- Hf2FeIn in P4/mmm: DFT (r2SCAN) (remark: doubtful) ⟨v_F⟩ 2.785 10⁵ m/s
- ScRhPtSn in I-4m2: DFT (r2SCAN) ⟨v_F⟩ 3.297 10⁵ m/s